First-principles data

According to DFT (r2SCAN), Sc6Co3AsP2 (No. 5) (at 10 GPa) has a volume of 15.5 Å³ per atom. According to rev-vdW-DF2, W3VSe8 (No. 187) (+0.8% biaxial strain in the (10-10) plane) has a calculated bandgap of 0.00 eV. At the HISS level, NiPtTe10 (No. 12) (+2% biaxial strain in the (001) plane) shows a mean density of states in a window of roughly ±0.4 eV centred on E_F of 0.294 states/eV per atom. At the hybrid DFT (HSE06) level, Mg3HfRh8 (No. 156) shows a calculated bandgap of 0.00 eV. According to hybrid DFT (HSE06), Pb2Sn2MgS5 (No. 160) (at 8 GPa) has a mean density of states in a window of roughly ±0.2 eV centred on E_F of 0.027 states/eV per atom. According to DFT (LDA), magnesium metasilicate post-perovskite (No. 63) (at 4.5 GPa) has a calculated direct band gap of 5.433 eV. When MgSiO3 (enstatite, Pbca) at ambient pressure is measured, the band gap is 8.8 eV (300 K, normal-incidence specular reflectance). At the DFT (LDA) level, CoGaGe (No. 129) (-2.4% biaxial strain in the (001) plane) shows a mean density of states in a window of roughly ±0.2 eV centred on E_F of 0.555 states/eV per atom. At the DFT (r2SCAN) level, BaNiPdP4 (No. 119) shows an a of 6.678 Å, a lattice constant c of 5.872 Å, a density of 5.407 g/cm3, an average nearest-neighbor distance ⟨d_NN⟩ of 2.393 Å, a minimum first-shell distance around Ba of 3.261 Å and a maximum distance from Ba to its first-shell neighbors of 3.780 Å. At the vdW-DF-cx level, Ca5MgTe5S (No. 8) (+1.5% biaxial strain in the (100) plane, other dimensions held) shows a calculated bandgap of 1.87 eV. At the DD-RSH-CAM level, C4H8I4Sn (No. 114) (at 3 GPa) shows a calculated bandgap of 5.09 eV. According to DFT (PBEsol), Pd2Te3 (No. 166) has a mean density of states in a window of roughly ±0.2 eV centred on E_F of 0.382 states/eV per atom. According to PET-OMat-S (machine-learned potential), Rh5Au (No. 123) has a volume of 14.7 Å³ per atom. At the evGW@r2SCAN level, ZrSnPt2Se8 (No. 1) shows a calculated bandgap of 1.25 eV. At the PET-OMAD-S (machine-learned potential) level, NaAgBaFeV2O8 (No. 156) (-1% biaxial strain in the (0001) plane) shows a volume of 12.5 Å³ per atom. At the EAM (force field) level, TiNi5Cu2 (No. 139) (+0.8% biaxial strain in the (001) plane) shows a volume of 11.8 Å³ per atom. At the DFT (r2SCAN) level, ZnSiN2 (R-3m) shows a density of 3.980 g/cm3, an average nearest-neighbor distance ⟨d_NN⟩ of 1.748 Å, an a of 3.307 Å, a lattice constant c of 16.05 Å and an avg. NN distance at the Si site (2 neighbors) of 1.601 Å.